HSE06 predicts that a neutral Co-on-Au antisite in ZrCo4Au (space group F-43m) (24-atom cell) has an electronic density of states near the Fermi level (within about 0.4 eV) of 0.440 states/eV per atom, a spin polarisation in the vicinity of the Fermi level of -32.79 %, a net spin magnetic moment per cell of 30.2 Bohr magnetons and a largest local magnetic moment (spin contribution) of 2.074 Bohr magnetons. LDA predicts that a Sb atom occupying a P lattice site (Sb_{P}) in wurtzite InP (space group P6₃mc) (x_Sb = 25%) has a calculated E_gap (HOMO-LUMO) of 0.000 eV. r2SCAN predicts that a neutral Co vacancy defect (Vac_{Co}) (next to 2 Co, 6 Ru, 2 Ti and 2 W) in Co₃Ru₃WTi (space group P-4m2) (supercell size: 32 atoms) has an electronic density of states near the Fermi level (within about 0.4 eV) of 1.030 states/eV per atom. r²SCAN+SOC gives a neutral In vacancy in ZrInSn (space group Cmcm) (36-atom cell) an electronic density of states near the Fermi level (within about 0.4 eV) of 0.460 states/eV per atom. LDA gives a (100)-oriented surface of CoTi₄ (space group I4/m) (thickness t = 3.5 Å) (remark: doubtful: it includes the strain energy of another functional's geometry) a surface energy per unit area of 2.41 J/m2. LDA predicts that Pb substituting for V in Ca3VN3 (space group Cmcm) (1 in 4) (remark: doubtful: it includes the strain energy of another functional's geometry) has a substitution energy of 4.37 eV. PBEsol predicts that Rh₂MgCaGe₂ (space group C2/m) has an electronic density of states near the Fermi level (within about 0.4 eV) of 0.467 states/eV per atom. HSE06 gives a Rh atom occupying a Co lattice site (Rh_{Co}) in GaCoCuO₄ (space group Imma) (1 of 4 replaced) (remark: not the ground state; doubtful) a net spin magnetic moment per cell of 14 Bohr magnetons and a largest local magnetic moment (spin contribution) of 2.763 Bohr magnetons. PBEsol predicts that a neutral C vacancy defect (Vac_{C}) (site 4 of 4) in Ti₂Hf₅C₇ (space group C2/m) (pure-element reservoirs, 42-atom supercell) has a formation energy E_f of 0.77 eV. r2SCAN gives BeZn4Te5 (space group Cm) a lattice parameter a of 7.379 Å, a lattice constant b of 4.266 Å, a c-axis lattice parameter of 17.57 Å, a ρ of 5.509 g/cc, a mean nearest-neighbour distance of 2.583 Å and an average distance between Zn and its 4 nearest neighbours of 2.630 Å. PBEsol gives a Zr atom occupying a Sc lattice site (Zr_{Sc}) in rocksalt ScN (1 of 16 replaced) an electronic density of states near the Fermi level (within about 0.4 eV) of 0.071 states/eV per atom. PBEsol gives a neutral Ni vacancy defect (Vac_{Ni}) in NiPt₃Co₂ (space group P-3) (supercell size: 36 atoms) an avg. 1NN radial relaxation around the defect (+ outward, − inward) of -0.001 Å and a maximum host-atom displacement Δr_max of 0.054 Å. PBEsol gives a neutral Ni antisite on the Mg site (Ni_{Mg}) in NiMg₆O₈ (space group Fm-3m) (pure-element reservoirs, 30-atom supercell) a formation energy E_f of 4.32 eV. r2SCAN gives the (10-10) surface of Hf6PtP2 (space group P-62m) (12.7 Å film) an electronic density of states near the Fermi level (within about 0.2 eV) of 0.796 states/eV per atom. rev-vdW-DF2 gives a two-dimensional crystal of SnMgSi₂O₆ (space group R3) (3L) (remark: doubtful) an E_vac − E_CBM of 1.55 eV. LDA gives an As atom occupying a Ge lattice site (As_{Ge}) (next to 2 Ge and 8 Ti) in TaTi₄Ge₃ (space group C2/c) (1 of 12 replaced) an electronic density of states near the Fermi level (within about 0.4 eV) of 0.867 states/eV per atom.